formula & functional & remark & result \\
\hline
single Ni atom adsorbed on a suspended 2H-MoS$_2$ monolayer & HSE06 hybrid DFT & such sites, shapes and spins missed their lab check & Ni atom height h relative to the outer atomic plane of the sheet at charge 0 0.98 angstrom; net atomic charge of Ni from Bader analysis, charge state 0 0.32 e \\
Ni adatom on a freestanding 1T-phase HfSe$_2$ monolayer & HSE06 hybrid DFT & such sites, shapes and spins missed their lab check & Ni atom height h relative to the outer atomic plane of the sheet at charge -2 0.07 angstrom; net atomic charge of Ni from Bader analysis, charge state -2 -0.14 e \\